Simulation summary

According to r²SCAN on r²SCAN+rVV10 geometries, a Ti atom (in C4H11O3Ti; bonded to 3 O, and to 2 O of the surface) of the adsorbed product of the step O-Ti(OEt)3* + H2O → O-Ti(OH)(OEt)2* + EtOH (earlier: Ti(OEt)4 monomer binds at O-H and loses OEt as EtOH) on hydroxylated (001) face of anatase-phase TiO<sub>2</sub> bearing 4.7 terminal OH groups per square nanometer (surface coverage 0.78 nm⁻²) (remark: the real surface's full reconstruction is left out; the product may have lower forms) has a net Bader charge of the titanium atom in the ground state of 2.26 e, a Bader charge of Ti with the core hole (hole charge included) of 2.06 e and a screening electrons gained by the adsorbate with the core hole (Bader count, which overstates charge transfer) of 0.50.